When Zn6CoSr (space group P4/mmm) is calculated with DFT-PBEsol, the DOS near E_F (about ±0.2 eV) is 0.692 states/eV per atom, the spin polarization ratio near the Fermi energy is -22.87 %, the arithmetic mean of the Voigt and Reuss shear moduli is 14.21 GPa, the isotropic Young's modulus in the Voigt–Reuss–Hill (VRH) scheme is 39.88 GPa, the C11 is 108.7 GPa and the C12 is 35.14 GPa. When PdCoMn4Mo6 (space group I4/mmm) is calculated with PET-OMat-S (machine-learned potential), the min. optical phonon freq. at Γ (imag. as negative) is 89.88 1/cm. When PdPtCa2 (space group P4/mmm) is calculated with HSE12s, the atomic volume is 21.5 Å^3/atom. When CsTaOCl4 (space group C2) is calculated with SevenNet-0 (machine-learned potential), the bulk modulus K is 11 GPa. When In2TaTi3 (space group P4/mmm) is calculated with DFT (LDA) (remark: doubtful: it includes the strain energy of another functional's geometry), the ΔE_f is -0.19 eV per atom. When ZrBi2CaO6 (space group R3) (at a pressure of 6 GPa) is calculated with DFT-r2SCAN, the ΔV/V is -6.503 %. We ran PET-OMat-S (machine-learned potential) on GaCuYCa (space group F-43m) and found that its ΔE_f is -0.35 eV per atom. When ordered Hf1.5Ti0.5Rh (space group P4mm) ((001) in-plane biaxial strain of -2.25%) is calculated with DFT-PBEsol, the DOS near E_F (about ±0.2 eV) is 0.621 states/eV per atom, the ΔE vs. the undeformed cell is 11.61 meV per atom and the average of the two in-plane principal stresses (tension taken as positive) is -4.690 GPa. When ScCd3AlO6 (space group R3m) (at 4 GPa) is calculated with DFT-PBEsol, the min. optical phonon freq. at Γ (imag. as negative) is 14.06 1/cm. When Al4BAs3Sb2 (space group Cm) is calculated with PET-OMat-S (machine-learned potential), the Debye characteristic temperature from elastic data is 357.4 K. We ran DFT-PBEsol on TiNb2SiC4 (space group P3m1) (+4.5% shear deformation between [1-100] and [0001]) and found that its min. optical phonon freq. at Γ (imag. as negative) is 81.74 1/cm. When Zr4InAl (space group P-6m2) is calculated with DFT-r2SCAN, the ρλ figure of merit for c-axis transport is 8.436 10⁻¹⁶ Ω m². We ran DFT (LDA) on AgAu4Ni (space group P4/mmm) and found that its DOS near E_F (about ±0.2 eV) is 0.418 states/eV per atom. When VNbN2 (space group P3m1) is calculated with rVV10, the ΔE_f is -0.87 eV per atom. We ran mBEEF on Ti4IrPd (space group P4/mmm) and found that its atomic volume is 15.4 Å^3/atom. When Mg3Sc4Zr (space group P4/mmm) is calculated with r2SCAN+rVV10+SOC, the atomic volume is 23.4 Å^3/atom.